When CrInLa3S7 (P1) is calculated with DFT-r2SCAN, the heat capacity per unit mass at constant volume and 298 K is 0.344 J/(g K).

We ran r2SCAN+rVV10 on As4CdIn2Sn (I-42m) and found that its formation energy per atom is -0.27 eV atom⁻¹.

We ran r2SCAN+U on Cu2Mn3O8 (C2/m) (for T = 600 K) and found that its lattice thermal conductivity along the a axis within a single 100 nm grain is 3.1 W m⁻¹ K⁻¹, its single-grain lattice thermal conductivity κ_l (b axis, 100 nm grain) is 6.1 W m⁻¹ K⁻¹ and its lattice thermal conductivity κ_L of an individual 100 nm crystallite along the c axis is 5.3 W m⁻¹ K⁻¹.

When 6H-Ba3O9Ru2Sm is calculated with r2SCAN and PBEsol+U (remark: has imaginary modes), the ε_s is 27.1.

We ran r2SCAN + SOC on p-type carriers in AlGaTe3 (Cc) (remark: The undoped crystal's own electrons and holes change the coefficient by 10 μV/K or more up to 10¹⁸ per cm³ at 900 K, and the second set's often at heavier doping and lower temperature too. Those values hang on the gap, and on giving electrons and holes the same relaxation time. r2SCAN usually makes a gap too narrow. HSE06 gives these bands a gap of 1.23 eV) and found that its peak thermoelectric power factor per relaxation time at 300 K for a thermopower magnitude of 100 μV/K or more is 4.7 ×10¹⁰ W/(m K² s).

When Al2H2Sr (P-3m1) is calculated with DFT-r2SCAN, the F_vib including zero-point energy at 50 K is 91 meV/atom, the F_vib including zero-point energy at 100 K is 89 meV/atom, the F_vib including zero-point energy at 200 K is 79 meV/atom, the F_vib including zero-point energy at 298 K is 61 meV/atom, the F_vib including zero-point energy at 600 K is -24 meV/atom and the F_vib including zero-point energy at 1000 K is -188 meV/atom.

We ran DFT-r2SCAN on Sr3AlO4F (I4/mcm) and found that its heat capacity per unit mass at constant volume and 298 K is 0.492 J/(g K).

When Ba4InNbO8 (Cmmm) is calculated with DFT-r2SCAN, the average volume per atom is 16.6 Å³ per atom.

We ran DFT-r2SCAN on BaO5PtSm2 (P4/mbm) (for T = 300 K) and found that its frequency below which phonons contribute 50% of κ_L is 62 cm-1 and its frequency below which phonons contribute 90% of κ_L is 298 cm-1.

When N8NbTi7 (Fm-3m) is calculated with DFT-r2SCAN, the temperature coefficient of resistance (TCR) at 300 K is 0.41 % per K, the volume resistivity at 77 K is 2.8 micro-ohm cm, the 8 nm wire resistivity at 300 K along the best of three axes is 32 micro-ohm cm, the current-weighted carrier mean free path ℓ (300 K) is 2.6 nm, the transport relaxation time τ_tr (Drude model, 300 K) is 3.7 fs and the electronic thermal conductivity from the Wiedemann–Franz law at 300 K is 27 W m⁻¹ K⁻¹.

When B2Se6Sr3 (C2/c) (for T = 600 K) is calculated with r2SCAN+rVV10, the cubic force at classical thermal amplitudes (% of harmonic) is 26, the four-phonon percentage of the total scattering rate of heat-carrying phonons is 12 and the percent of lattice heat conduction due to interband phonon tunneling is 31.

We ran DFT-r2SCAN on H12Li4N6Zn (C222_1) and found that its formation energy per atom is -0.51 eV atom⁻¹.